DFT results

formula, symmetry, case, method, remark, result
Li2Tl2GeTe4, No. 42, -, HSE06 hybrid DFT, -, computed energy band gap 0.98 eV
double perovskite Ba2GdNbO6, No. 87, gap: HSE06, an index that was given by hand, with an index that was given by hand, mask-induced best-focus difference between two pitches 10.5 nm; thickness for OD 3 at 193 nm 78 nm; dense L/S contrast of the mask 99.9 %; 193 nm refractive index (RI) of the film 4.10; thin-film extinction coefficient (k) at λ = 193 nm 1.23
scheelite-type ZrGeO4, -, temperature: 300, Boltzmann equation in the hybrid HSE06, -, "direction-averaged lattice thermal conductivity κ_lat at 300 K from the HSE06 phonon BTE 13.07 W m-1 K-1; HSE06-BTE phonon thermal conductivity at 300 K, minimised over all directions 9.23 W m-1 K-1; HSE06 Boltzmann-transport lattice thermal conductivity anisotropy (highest/lowest direction) at 300 K 1.62; average phonon linewidth as a percentage of frequency at 300 K from a BTE calculation at the HSE06 level 1.11 %; off-diagonal fraction κOD/κL at 300 K from phonon Boltzmann transport at the HSE06 level 3.03 %"
Cs2TeO3, No. 150, -, HSE06 hybrid DFT, -, computed minimum direct energy gap 4.91 eV; computed SOC-corrected band gap 4.76 eV; crystal density 4.48 g cm⁻³; energy above the lowest-energy combination of other phases -106 meV atom⁻¹